We ran r2SCAN on AgCr2Te4 (Fd-3m) and found that its maximum on-site magnetic moment is 3.14 Bohr magnetons, its magnetic polarization J is 0.35 T, its modulus of the electron spin polarization P(EF) is 24 % and its energy change from FM to the most stable non-FM ordering is 35 meV per magnetic atom.
When α-GeSe (Pnma) is calculated with optB86b-vdW, the formation energy from the elements is -0.25 eV atom⁻¹. Experiment gives it a formation enthalpy of -50.3 kJ/mol (298.15 K, fluorine combustion calorimetry).
When Pd3Pb2Te2 (Pmmn) is calculated with r²SCAN+rVV10, from the Fermi surface, the mean plasma frequency is 3.12 eV.
When BaSi6N8 (Imm2) is calculated with DD-r²SCANH with spin-orbit coupling, the calculated bandgap energy is 5.39 eV.
When chalcopyrite ZnGeAs2 (I-42d) is calculated with ensemble Monte Carlo (on r²SCAN's valleys corrected by HSE06), the drop in electron drift velocity from its peak to its value at twice the peak field is 31 %, the peak electron drift velocity is 1.77 10⁷ cm/s, the field strength at which the electron drift velocity rises to 90% of its maximum is 1.2 kV/cm, the longitudinal electron mobility (∥ E, Monte Carlo) is 18000 cm² V⁻¹ s⁻¹, the electric field at peak electron drift velocity is 1.8 kV/cm and the ensemble-averaged electron energy at a field strength of 100 kV/cm is 0.603 eV.
When ordered MgTe0.75S0.25 (Pmm2) is calculated with G0W0 from r²SCAN (with r²SCAN's spin-orbit coupling added), the calculated direct bandgap Eg,dir (G0W0 with SOC) is 3.44 eV and the calculated G0W0+SOC direct–fundamental gap difference is 0.00 eV.
We ran r2SCAN on Sr2HfO4 (Pbam) and found that its formation energy from the elements is -3.41 eV atom⁻¹.
We ran HSE06 on Ga2CS (I-42d) and found that its calculated smallest direct gap is 2.53 eV and its calculated band gap in the presence of spin-orbit coupling is 2.51 eV.
We ran r2SCAN on PtTeO4 (P4_2/m) and found that its atomic volume is 16.0 Å³/atom.
When sapphire (Al2O3) is calculated with PBEsol-1/2, the direct–fundamental bandgap difference ΔEg (PBEsol-1/2) is 0.00 eV.
We ran HSE06 on Cu2CdSiS4 (I-42m) and found that its formation energy from the elements is -0.66 eV atom⁻¹.
When Cd3BeS4 (I-42m) is calculated with DD-RSH-CAM with spin-orbit coupling, the calculated bandgap energy is 3.26 eV.
When Ni2Mn3O8 (C2/m) is calculated with r²SCANh, the atomic volume is 9.8 Å³/atom.
When Ag2CuFeO4 (P2/m) is calculated with r²SCAN+U, the ρ_calc is 6.86 g/cc and the ΔE vs. competing phases is 8 meV per atom.
We ran r2SCAN on Sr3Ga3N5 (P-1) and found that its atomic volume is 15.3 Å³/atom.
We ran r2SCAN on ZrSiO4 (I4_1/amd) and found that its calculated bandgap energy is 5.22 eV. As measured, it has a band gap of 6.5 eV (body-centred tetragonal, approximate).
We ran r²SCAN+rVV10 on Nb2PdS6 (C2/m) and found that its ρ_calc is 4.60 g/cc, its ΔE vs. competing phases is -11 meV per atom, its cohesive energy of the solid is 5.02 eV atom⁻¹ and its density of states at the Fermi level is 0.14 per eV per atom.
We ran HSE06 on double perovskite Ba2NiMoO6 (remark: without scattering by spins) and found that its BTE-calculated a-axis lattice thermal conductivity κL at T = 300 K at the HSE06 level is 5.81 W/mK, its κ_lat along the b axis at 300 K from the phonon Boltzmann equation in HSE06 is 5.81 W/mK, its κL,c (300 K, BTE, HSE06) is 5.81 W/mK, its isotopically pure mean κL at 300 K (HSE06, BTE) is 5.88 W/mK and its κph at 300 K along the most thermally conductive direction, from the BTE at the HSE06 level is 5.81 W/mK.
We ran strained cells' levels (r²SCAN, without spin-orbit coupling) on defect chalcopyrite HgGa2S4 (I-4) and found that its conduction-band deformation potential is 4.4 eV.
When Zn2SnGeP4 (I-4) is calculated with Boltzmann equation in the hybrid HSE06, the proportion of lattice thermal conductivity due to interband phonon tunnelling at 300 K (Boltzmann transport, HSE06) is 0.24 %, the HSE06 anisotropy ratio (max/min) of the lattice thermal conductivity at 300 K is 1.01, the lowest principal lattice thermal conductivity κ_lat at T = 300 K with the HSE06 hybrid functional is 32.85 W/mK, the mode-averaged phonon linewidth normalized by frequency at 300 K with the HSE06 hybrid functional is 0.6 % and the HSE06-BTE ⟨κl⟩ at 300 K is 33.00 W/mK.
We ran r2SCAN on the (100) surface of BiNiO(AsO4) (P-1) and found that its ionisation energy is 5.41 eV.
We ran r²SCAN+rVV10 on ScTi2Co3 (P4/mmm) and found that its modulus of rigidity is 87 GPa and its Young's modulus is 218 GPa.
When orthorhombic BaTiO3 is calculated with r²SCANh, the high-frequency dielectric constant is 4.96, the lowest optical phonon frequency at Γ is -62 cm-1 and the highest optical phonon frequency for q → 0 including the nonanalytic term is 736 cm-1. In the lab, BaTiO3 (P4mm) shows an electronic permittivity of 5.4.
When Dy2Ni2Sn (P4/mbm) is calculated with r2SCAN, the modulus of rigidity is 40 GPa and the Young's modulus is 104 GPa.